Calculated properties

cobalt nickel germanide (CoNi5Ge2) (space group Pbam) was studied in DFT-PBEsol, where its density of states within about 0.4 eV of the Fermi level equals 0.845 states/eV per atom, its spin polarisation near the Fermi level equals -23.77 % and its largest spin moment on one atom equals 0.581 μB.
Within DFT-r2SCAN, the Ru-Co compound RuCo8 (space group I4/mmm) is found to have a density of states within about 0.4 eV of the Fermi level of 0.785 states/eV per atom, a spin polarisation near the Fermi level of -53.35 % and a largest spin moment on one atom of 1.896 μB.
Within DFT-PBEsol, Si substituting for Ru in RuO2 (space group Pa-3) (1 in 8) is found to have a density of states within about 0.4 eV of the Fermi level of 0.573 states/eV per atom.
Within SOGGA, the Ti-Nb-Pt compound TiNb2Pt (space group P42/mmc) is found to have a density of states within about 0.4 eV of the Fermi level of 0.862 states/eV per atom.
Within DFT-PBEsol, Bi on the As site in enargite AsCu3S4 (1 out of 4) is found to have a density of states within about 0.4 eV of the Fermi level of 0.379 states/eV per atom.
Mo on the Si site (12-fold site) in titanium disilicide (space group C2/c) (1 out of 20) was studied in DFT-PBEsol, where its density of states within about 0.4 eV of the Fermi level equals 0.383 states/eV per atom.
Within DFT-r2SCAN, a neutral Nb vacancy in zirconium titanium niobium nitride (ZrTi3NbN5) (space group R3m) (40-site supercell) is found to have a density of states within about 0.4 eV of the Fermi level of 0.377 states/eV per atom.
A neutral H interstitial defect in Ag2GeSnTe4 (space group Fmm2) (32-site supercell) was studied in DFT-r2SCAN, where its density of states within about 0.4 eV of the Fermi level equals 0.197 states/eV per atom.
tungsten sulfide (W2S3) (space group P21/m) was studied in SOGGA11, where its density of states within about 0.4 eV of the Fermi level equals 0.349 states/eV per atom.
Hf2Mo2C3Si (space group P3m1) was studied in HISS, where its density of states within about 0.4 eV of the Fermi level equals 0.299 states/eV per atom.
Within optPBE-vdW, Ni on the Al site in La-Ga-Al compound LaGa6Al (space group P4/mmm) (1 out of 4) is found to have a density of states within about 0.4 eV of the Fermi level of 0.370 states/eV per atom.
Within DFT-r2SCAN, a neutral Fe vacancy in cubic perovskite SrFeO3 (space group Pm-3m) (35-atom cell) is found to have a density of states within about 0.4 eV of the Fermi level of 0.199 states/eV per atom, a spin polarisation near the Fermi level of -15.33 %, a net spin moment of the cell of 20.47 μB and a largest spin moment on one atom of 2.697 μB.
Within MS1, Ge substituting for Al (5-fold site) in La2Zn5Al3 (space group C222) (1 in 9) is found to have a density of states within about 0.4 eV of the Fermi level of 0.392 states/eV per atom.
Bi on the In site in inverse perovskite InLa3O (1 out of 8) was studied in r2SCAN+SOC (remark: doubtful), where its density of states within about 0.4 eV of the Fermi level equals 0.765 states/eV per atom.
Within DFT (LDA), neutral interstitial Si in Hf4N3Si (space group P63/mmc) (48-site supercell) is found to have a density of states within about 0.4 eV of the Fermi level of 0.366 states/eV per atom.
A neutral Y vacancy in yttrium nickel aluminum germanide (Y3NiAl3Ge2) (space group P31m) (27-site supercell) was studied in DFT-PBEsol, where its density of states within about 0.4 eV of the Fermi level equals 0.409 states/eV per atom.